Compound & Space group & System & Functional & Computed electronic band gap [eV] \\
\hline
Hf$_2$TiSiC$_4$ & P3m1 & 8 GPa & LDA & 0.70 \\
Bi3SbTe6 & Cm & - & HISS & 1.04 \\
LaIr & P6$_3$/mmc & - & HSEsol & 0.00 \\
Hf$_4$PdIn & P2/m & - & PBEsol & 0.00 \\